Simulation summary

band alignment in G0W0 (on r²SCAN's bands) gives a triclinic Sr4Bi2ScInO12(001) slab (P-1, No. 2) (against: water) (remark: from the mean of two faces 1.7 eV apart; about 1.5 eV less on a face of like energy; a learned potential puts a cut that couldn't be used 0.10 J/m² lower) a margin for making hydrogen at pH 7 by G0W0 of 0.95 eV and a limiting margin for splitting neutral water by G0W0 at the most stable face of 0.95 eV.